Simulation summary

Formula	Space group	System	Method	Remark	Result
barium chromium sulfide BaCrS₂	P4/nmm	lanthanum substituting for barium (La_Ba), 1 in every 8 substituted	DFT-r2SCAN	doubtful	net spin magnetic moment per cell 0.132 μ_B; max. atomic spin moment m_s 3.527 μ_B
orthorhombic BeSiN₂	-	cobalt substituting for silicon (Co_Si), 1 in every 8 substituted	PBEsol+SOC	-	net spin magnetic moment per cell 1.004 μ_B; max. atomic spin moment m_s 0.735 μ_B; largest orbital moment magnitude on any atom 0.008 μ_B
strontium sulfide SrS₃	Aea2	lutetium substituting for strontium (Lu_Sr), with 25% lutetium	r²SCAN+rVV10	-	net spin magnetic moment per cell 1 μ_B; max. atomic spin moment m_s 0.243 μ_B
rhombohedral Al₄C₃	-	vanadium substituting for aluminum (4-fold site), 1 in every 36 substituted	DFT-PBEsol	doubtful: the moment doesn't fit the electron count, so bands are partly filled on this k-mesh	net spin magnetic moment per cell 1.546 μ_B; max. atomic spin moment m_s 0.912 μ_B
wolframite-type MgMoO₄	P2/c	lead substituting for molybdenum (Pb_Mo), 1 in every 4 substituted	LDA+U	-	net spin magnetic moment per cell 2 μ_B; max. atomic spin moment m_s 0.499 μ_B
Cs₄TeHI	I4mm	neutral missing cesium atom (v_Cs) (next to 1 H), 35 atoms/cell	DFT-r2SCAN	-	net spin magnetic moment per cell 1 μ_B; max. atomic spin moment m_s 0.214 μ_B
yttrium scandium indium nitride YSc₄InN₆	Pm	carbon substituting for nitrogen (C_N) (next to 1 In, 3 Sc and 2 Y), 1 in every 12 substituted	HSE12s	doubtful	net spin magnetic moment per cell 0.000 μ_B; max. atomic spin moment m_s 0.000 μ_B
NaAuS₂O₈	P2₁/c	neutral sulfur antisite on the gold site (S_Au), 48 atoms/cell	DFT-r2SCAN	-	net spin magnetic moment per cell 1 μ_B; max. atomic spin moment m_s 0.248 μ_B
UOSe	P4/nmm	chlorine substituting for selenium (Cl_Se), with 12.5% chlorine	DFT-HSE06	-	net spin magnetic moment per cell 16.95 μ_B; max. atomic spin moment m_s 2.149 μ_B
strontium hafnium oxide SrHfO₃	Cmcm	indium substituting for strontium (In_Sr) (4-fold site), 1 in every 8 substituted	DFT-r2SCAN	-	net spin magnetic moment per cell 1 μ_B; max. atomic spin moment m_s 0.264 μ_B
potassium lanthanum oxide KLaO₂	P6₃/mmc	neutral missing potassium atom (v_K), 32 atoms/cell	DFT-PBEsol	-	net spin magnetic moment per cell 0.999 μ_B; max. atomic spin moment m_s 0.078 μ_B
Cd₆Hg₂PS₇	Amm2	dopants on nearby sites	DFT-r2SCAN	doubtful: the moment doesn't fit the electron count, so bands are partly filled on this k-mesh	net spin magnetic moment per cell 0.815 μ_B; max. atomic spin moment m_s 0.179 μ_B